{"compound": "rhombohedral intermetallic MgAg6Zn8", "space_group": "R-3, #148", "method": "r²SCAN", "NN Zn–Zn separation [angstrom]": 2.54, "Ag–Zn nearest-neighbor distance [angstrom]": 2.56, "Mg–Ag nearest-neighbor distance [angstrom]": 2.80}
{"compound": "tetragonal intermetallic MgRuSn", "space_group": "I4mm, #107", "method": "r²SCAN", "Ru–Sn nearest-neighbor distance [angstrom]": 2.76, "Mg–Ru nearest-neighbor distance [angstrom]": 2.77}
{"compound": "C9H10N2", "space_group": "P21", "method": "r2SCAN+rVV10", "H–N nearest-neighbor distance [angstrom]": 1.02, "C–H nearest-neighbor distance [angstrom]": 1.08, "C–N nearest-neighbor distance [angstrom]": 1.37}
{"compound": "Mg8Pt2Ge", "space_group": "Immm", "method": "r²SCAN", "Mg–Pt nearest-neighbor distance [angstrom]": 2.72, "NN Mg–Mg separation [angstrom]": 2.78, "Mg–Ge nearest-neighbor distance [angstrom]": 2.82}
{"compound": "cubic intermetallic ScVFe4", "space_group": "F-43m, #216", "method": "r²SCAN", "NN Fe–Fe separation [angstrom]": 2.44, "Sc–Fe nearest-neighbor distance [angstrom]": 2.87, "V–Fe nearest-neighbor distance [angstrom]": 2.87}
{"compound": "monoclinic tantalum niobium carbide TaNbC", "space_group": "C2/m, #12", "method": "r²SCAN", "Ta–C nearest-neighbor distance [angstrom]": 2.18, "Nb–C nearest-neighbor distance [angstrom]": 2.20}
{"compound": "monoclinic Na2 Pa1 Po3", "space_group": "C2/m, #12", "method": "r2SCAN+rVV10", "Pa–Po nearest-neighbor distance [angstrom]": 3.17, "Na–Po nearest-neighbor distance [angstrom]": 3.22}
{"compound": "tetragonal intermetallic ZrCr2Al5", "space_group": "I4/mmm, #139", "method": "r²SCAN", "Cr–Al nearest-neighbor distance [angstrom]": 2.62, "Zr–Al nearest-neighbor distance [angstrom]": 2.87}
{"compound": "YAu3Al7", "space_group": "R-3c", "method": "r²SCAN", "Au–Al nearest-neighbor distance [angstrom]": 2.57, "Y–Au nearest-neighbor distance [angstrom]": 3.23}
{"compound": "cubic intermetallic MgGa12", "space_group": "Im-3, #204", "method": "r²SCAN", "NN Ga–Ga separation [angstrom]": 2.76, "Mg–Ga nearest-neighbor distance [angstrom]": 2.87}
{"compound": "tetragonal intermetallic Sc4Fe3Ga16", "space_group": "P4/mmm, #123", "method": "r²SCAN", "Fe–Ga nearest-neighbor distance [angstrom]": 2.35, "NN Ga–Ga separation [angstrom]": 2.56, "Sc–Ga nearest-neighbor distance [angstrom]": 2.91}
{"compound": "La8FeGa2", "space_group": "C2/m", "method": "r²SCAN", "La–Fe nearest-neighbor distance [angstrom]": 3.01, "La–Ga nearest-neighbor distance [angstrom]": 3.17}